{"formula": "[TiF(OH)(H₂O)₄]⁺ in aqueous solution", "case": "octahedral, doublet", "xc": "B3LYP-D4/C-PCM with 12 explicit outer waters", "mean bond length ⟨Ti–F⟩ [Å]": 1.895, "mean Ti–OH bond distance [Å]": 1.950, "average Ti–OH₂ bond length [Å]": 2.165, "number of H-bonds donated to outer-shell waters": 9, "number of HOH···solute hydrogen bonds from the outer waters": 4}